HSE06 on r2SCAN geometries predicts that an O atom (bonded to 2 Ga and 1 Zn; 3.42 Å from the defect) at interstitial H (charge -1; as a hydroxyl; nearest metals Ga at 2.3 Å, Zn at 2.6 Å, In at 2.8 Å, In at 2.8 Å and Zn at 2.9 Å) in reduced-density amorphous InGaZnO$_4$ (ρ = 5.53 g cm⁻³) (remark: such values missed their lab check; a learned potential made the glass; it may ionize in a larger cell; metals trap two of the electrons, and in HSE06 such forms are almost never as stable as charge +1; includes a lasting rearrangement of the glass; the sign means little, as η is near 1) has an oxygen-17 quadrupolar coupling C_Q of 2.79 MHz.